Formula  Symmetry  System  Functional  Mean transverse strain [%]
In3GaTeSe3  P3m1, No. 156  -1% uniaxial strain along [0001]  PBE+D3(BJ)  0.147
ordered Al1.5Ga0.5S3  R3, No. 146  +2.25% uniaxial strain along [0001]  DFT-PBE  -0.455